1. Mo(100) with subsurface interstitial C, C: 1.3 at./nm², strongest-binding site ≤ 2.15 Å deep: rev-vdW-DF2 h_C above the clean-surface top atomic plane -2.77 angstrom, r(C–nearest Mo) 2.01 angstrom, partial charge on C from Bader analysis -1.39 e